First-principles data

rev-vdW-DF2 gives the reaction Al(CH3)* + H* → Al* + CH4* on Mo(321) (remark: this method puts whole depositions too far uphill) a reaction energy with each species adsorbed separately of 0.41 eV.
rev-vdW-DF2 predicts that SiH2OC(CH3)(CHC(CH3)(O))(ads) → SiHOC(CH3)(CHC(CH3)(O))(ads) + H(ads) on CoSi2(110) (Co/Si-terminated) (remark: not checked against measurements) has a reaction energy with each species adsorbed separately of 0.14 eV.
rev-vdW-DF2//r²SCAN+rVV10 gives the reaction [C3H7O]* + HfCl4 → Cl* + [C3H7O]HfCl3* at a full inhibitor layer of isopropanol (bound by iPrOH → C3H7O* + ½ H2; 3.8 per nm²), less one molecule per cell, on clean Ru(0001) (1.57 nm² supercell) (remark: not checked against measurements) a ΔE_r for forming the adsorbed products from the non-interacting reactants of -2.74 eV.
optB88-vdW//r²SCAN+rVV10 gives the reaction [C4H7O2]* + HfCl4 → Cl* + [C4H7O2]HfCl3 at a full inhibitor layer of butanoic acid (bound by nPrCOOH + OH* → C4H7O2* + H2O; 3.4 per nm²), less one molecule per cell, on a-SiO2 with an OH site density of 4.1 sites/nm² (1.45 nm² supercell) (remark: not checked against measurements; one patch of a glass that a learned potential made; the separated products may be too high; the slab has a lower form) an overall reaction energy, separated reactants to separated products of 0.74 eV.